compound  symmetry  system  theory  result  experiment
TaBaS3  P6_3/mmc  -  PET-OMAD-S (machine-learned potential)  Hill shear modulus 15.50 GPa; VRH-averaged elastic modulus E 42.28 GPa; elastic modulus C11 83.87 GPa; elastic modulus C12 32.30 GPa; elastic modulus C13 26.65 GPa; elastic modulus C33 135.1 GPa  -
orthorhombic MgGeN2  Pna21  -1.5% biaxial strain in the (001) plane  DFT (PBE)  static relative permittivity 9.1  -
GaSb3SeTe5  Imm2  uniaxial strain ε = +2% along [010]  r2SCAN meta-GGA  calculated Eg 0.00 eV  -
chalcopyrite zinc germanium phosphide  I-42d  uniaxial strain ε = +1% along [001]  DFT (PBEsol)  lattice parameter a 5.409 Å; unit cell dimension c 10.82 Å; crystallographic density Dx 4.197 g/cm³; nearest-neighbor distance averaged over all atoms 2.339 Å; smallest first-neighbour distance of germanium 2.336 Å; largest Ge–ligand distance in the first coordination shell 2.336 Å  unstrained ZnGeP2 (chalcopyrite, I-42d): a = 5.465, c = 10.771 Å (298 K), density = 4.17 g/cm³